DFT results

1. AlN in Fm-3m, at 600 K: r²SCAN frequency ω at which the normalized cumulative κL reaches 50% 259 cm-1, frequency ω at which the normalized cumulative κL reaches 90% 513 cm-1
2. Pd3P2Se6S2 in P-3m1, holes: r2SCAN + SOC (remark: The undoped crystal's own electrons and holes change the coefficient by 10 μV/K or more up to 10¹⁸ per cm³ at 900 K, and the second set's often at heavier doping and lower temperature too. Those values hang on the gap, and on giving electrons and holes the same relaxation time. r2SCAN usually makes a gap too narrow. HSE06 gives these bands a gap of 2.07 eV) Seebeck coefficient S at T = 600 K and doping concentration 1e+18 cm⁻³ 686 uV/K, Seebeck coefficient S at T = 600 K and doping concentration 1e+19 cm⁻³ 488 uV/K, Seebeck coefficient S at T = 600 K and doping concentration 1e+20 cm⁻³ 296 uV/K, Seebeck coefficient S at T = 600 K and doping concentration 1e+21 cm⁻³ 132 uV/K
3. CaZnPb in P63mc, holes: r2SCAN + SOC (remark: The undoped crystal's own electrons and holes change the coefficient by 10 μV/K or more up to 10²⁰ per cm³ at 300 K, up to 10²⁰ at 600 K and up to 10²¹ at 900 K, and the second set's often at heavier doping and lower temperature too. Those values, of which some even have their sign reversed, hang on the overlap, and on giving electrons and holes the same relaxation time. r2SCAN can close a real gap. HSE06 gives these bands no gap) maximum power factor divided by relaxation time at 300 K 1.4 ×10¹⁰ W/(m K² s), maximum power factor divided by relaxation time at 600 K 4.7 ×10¹⁰ W/(m K² s), maximum power factor divided by relaxation time at 900 K 6.6 ×10¹⁰ W/(m K² s)
4. Al₂MgS₆Te in C2/c, at 600 K: r²SCAN lattice thermal conductivity along the a axis within a single 100 nm grain 1.1 W/m-K, b-axis κph within one 100 nm crystallite 0.96 W/m-K, intragranular κ_lat along the c axis (grain size 100 nm) 1.6 W/m-K
5. delafossite CuO₂Sm, mobile holes (h⁺): r2SCAN + SOC maximum power factor divided by relaxation time at 300 K 35 ×10¹⁰ W/(m K² s), maximum power factor divided by relaxation time at 600 K 56 ×10¹⁰ W/(m K² s), maximum power factor divided by relaxation time at 900 K 62 ×10¹⁰ W/(m K² s)
6. BiMgSbSr₂ in Cmc2₁: r2SCAN+rVV10 and r2SCAN Fröhlich coupling constant α for electrons 0.714, Eb (electron polaron) 14 meV, m*_pol (electron) 0.34 m_e, dimensionless Fröhlich hole–phonon coupling constant 0.864, polaronic binding energy of a hole 17 meV, average LO phonon energy 19 meV
7. PtSnS4 in C2/m, at 600 K: r2SCAN+rVV10 κ-weighted median phonon group velocity for transport along the least conductive direction 1.4 km s⁻¹, κ-weighted median phonon lifetime for transport along the least conductive direction 47 ps
8. BaCo₄InO₇ in P1: r2SCAN+U theoretical energy band gap 0.7 eV
9. STa₆ in P-1: r²SCAN percent a-axis strain at 1% volumetric strain 0.44, per cent change in b-axis length for a unit-cell volume change of 1 per cent 0.27, linear strain along c (%) per 1% increase in volume 0.30
10. rhodium(III) sulfide in R-3c: r²SCAN r.m.s. amplitude of thermal vibration of Rh along the c-axis at T = 298 K 0.060 Å, 298 K rms displacement ⟨u_⊥c²⟩^(1/2) of rhodium atoms 0.057 Å, r.m.s. amplitude of thermal vibration of S along the c-axis at T = 298 K 0.067 Å, 298 K rms displacement ⟨u_⊥c²⟩^(1/2) of sulfur atoms 0.062 Å
11. AgCaS₄Ta in Cmcm: r2SCAN+rVV10 maximum phonon frequency 471 cm-1, maximum longitudinal phonon frequency at the Gamma point 471 cm-1, average phonon frequency 191 cm-1, Debye temperature from the first moment of the phonon density of states 366 K, largest frequency gap in the phonon band structure 105 cm-1, phonon zero-point energy EZP 35.5 meV atom⁻¹
12. Ba₆STe₅ in C2/m: r2SCAN+rVV10 isochoric specific heat capacity (298 K) 0.197 J/(g K)